DFT results

Formula, Space group, Method, Remark, E_f [eV per atom]
Sn8AuNi, "C222, no. 21", r²SCAN, -, 0.01
La4IrO7, C2/m, BEEF-vdW, doubtful: it includes the strain energy of another functional's geometry, -2.98
ZnAgCr4Te8, "F-43m, no. 216", r²SCAN, -, -0.44
AlNi6Fe5, "Immm, no. 71", PBEsol, -, -0.15
Pt3Zr3Ge2Si, "P-62m, no. 189", MACE-MPA-0 (machine-learned potential), -, -0.96
Zn2KI5, "C2, no. 5", PBEsol, -, -0.96
CoHf6Se2, "P-62m, no. 189", OFR2, -, -0.66
Sn2NbTaZrHf, "Ama2, no. 40", PBEsol, -, -0.37